Computed values

Q: What does r²SCAN give for monoclinic Mn₂Cu in C2/m, No. 12?
A: The elastic shear modulus is 46 GPa and the Young's modulus E is 118 GPa.

Q: What does r²SCAN+U give for monoclinic KNi₂Al₂SbSi₂O₁₂ in C2, No. 5?
A: The elastic shear modulus is 34 GPa and the Young's modulus E is 87 GPa.